{"compound": "orthorhombic Rb2PtAuO4", "space_group": "Amm2", "method": "DFT-r2SCAN", "hole mass (along a) [m_e]": 12, "hole mass (along b) [m_e]": 28}
{"compound": "triclinic CaNi2(P2O7)2", "space_group": "P1", "method": "r2SCAN+U", "hole mass (at 15° from [1−11]) [m_e]": 6.7, "hole mass (at 18° from [011]) [m_e]": 14, "hole mass (at 4° from [11−1]) [m_e]": 28}
{"compound": "triclinic C26H22CuN8O12", "space_group": "P-1", "method": "r2SCAN+rVV10", "hole mass (at 5° from [101]) [m_e]": 13, "hole mass (at 5° from the normal to the ac plane) [m_e]": 47}
{"compound": "monoclinic Mg2MnSc2S6", "space_group": "C2/m", "method": "DFT-r2SCAN", "hole mass (at 11° from the normal to the bc plane) [m_e]": 5.2, "hole mass (across that direction) [m_e]": 3.2}
{"compound": "monoclinic C8H12O6P2", "space_group": "P21/c", "method": "r2SCAN+rVV10", "hole mass (at 4° from a) [m_e]": 11, "hole mass (along b) [m_e]": 14}
{"compound": "MnGaIO6", "space_group": "P-31c", "method": "DFT-r2SCAN", "hole mass (in the ab plane) [m_e]": 15, "hole mass (along c) [m_e]": 48}
{"compound": "Rb2Mg5P4", "space_group": "Cmcm", "method": "DFT-r2SCAN", "hole mass (along a) [m_e]": 0.62, "hole mass (along c) [m_e]": 0.78, "hole mass (along b) [m_e]": 1.7}
{"compound": "trigonal SrNpVO6", "space_group": "P312", "method": "DFT-r2SCAN", "hole mass (in the ab plane) [m_e]": 2.2, "hole mass (along c) [m_e]": 5.7}
{"compound": "trigonal Bi2Sn2Te2S3", "space_group": "P-3m1", "method": "r2SCAN+rVV10", "hole mass (in the ab plane) [m_e]": 0.22, "hole mass (along c) [m_e]": 0.17}
{"compound": "PdSeICl", "space_group": "P-1", "method": "r2SCAN+rVV10", "hole mass (at 35° from [110]) [m_e]": 0.56, "hole mass (at 20° from c) [m_e]": 0.98, "hole mass (at 23° from [1−1−1]) [m_e]": 4.2}
{"compound": "triclinic Bi4Cu3V2O14", "space_group": "P-1", "method": "DFT-r2SCAN", "hole mass (along b) [m_e]": 4.1}
{"compound": "Sr3SnSe4", "space_group": "P4/mmm", "method": "r2SCAN+rVV10", "hole mass (in the ab plane) [m_e]": 0.11, "hole mass (along c) [m_e]": 28}